NaCuSe2 [I-4m2]
functional: HSE06
magnetic moment: 0.00 Bohr magnetons per atom

tetragonal RbNaFe2O4 [I-4]
functional: r2SCAN
magnetic moment: 0.00 Bohr magnetons per atom

tetragonal Ti4N5 [I4/m]
functional: r2SCAN
magnetic moment: 0.00 Bohr magnetons per atom

tetragonal Mn3B2 [P4/mbm]
functional: PBE
magnetic moment: 0.82 Bohr magnetons per atom

alpha-Ta2C
functional: r²SCAN+rVV10
magnetic moment: 0.00 Bohr magnetons per atom

monoclinic TiMoAs2 [P21/m]
functional: r2SCAN
magnetic moment: 0.00 Bohr magnetons per atom

AuIn3Bi [R3m]
functional: r2SCAN
magnetic moment: 0.00 Bohr magnetons per atom

Al2CrSe2S2 [C2/m]
functional: r²SCAN+rVV10
magnetic moment: 0.00 Bohr magnetons per atom

hexagonal ZrN [P63/mmc]
functional: r2SCAN
magnetic moment: 0.00 Bohr magnetons per atom

tetragonal PbGeF8 [P42/m]
functional: r2SCAN
magnetic moment: 0.00 Bohr magnetons per atom

AlVO4 [P6422]
functional: PBE
magnetic moment: 0.00 Bohr magnetons per atom

trigonal MgTiO [P3m1]
functional: r²SCAN+rVV10
magnetic moment: 0.00 Bohr magnetons per atom